Calculated properties

## AlPdTcTi [F4̄3m]
vdW-DF2 results
formation energy from the elements: -0.63 eV per atom

## AsKSeTe [R3m]
RPA@r2SCAN results
formation energy from the elements: -0.51 eV per atom

## Ga₄HfMoV [I4̄m2]
LDA+SOC results
formation energy from the elements: -0.36 eV per atom

## AgAl₄CuMo₁₀ [I4̄2m]
SevenNet-0 (machine-learned potential) results
formation energy from the elements: -0.08 eV per atom

## MgSe₅Sn₄ [I4/m]
SOGGA results
formation energy from the elements: -0.57 eV per atom

## K6Fe2O5 [Cm]
PBEsol results
formation energy from the elements: -1.29 eV per atom

## Cd5Se4Te [R3m]
r2SCAN results
formation energy from the elements: -0.70 eV per atom

## CLiRu₃ [Pm3̄m]
r2SCAN results
formation energy from the elements: 0.29 eV per atom

## K2Au2TiTe4 [C222]
WC results
remark: doubtful: it includes the strain energy of another functional's geometry
formation energy from the elements: -0.54 eV per atom

## V2Ti3Si4 [P21/c]
PET-OMAD-S (machine-learned potential) results
formation energy from the elements: -0.63 eV per atom

## MgHg4Se2Te3 [R3m]
PBEsol results
formation energy from the elements: -0.28 eV per atom

## Mn₂PbSeTe₂ [P3m1]
SevenNet-0 (machine-learned potential) results
remark: not the ground state
formation energy from the elements: -0.24 eV per atom

## Fe₅Sn [C2/m], in the ferromagnetic phase
HSE06 results
remark: doubtful: it includes the strain energy of another functional's geometry
formation energy from the elements: -0.02 eV per atom

## Cs₃F₆Rh [R3̄]
TM results
remark: doubtful: it includes the strain energy of another functional's geometry
formation energy from the elements: -2.46 eV per atom

## Hg₂SSe [I4₁/amd]
MACE-MPA-0 (machine-learned potential) results
formation energy from the elements: -0.02 eV per atom

## Ir3Te2 [R32]
LDA results
formation energy from the elements: 0.47 eV per atom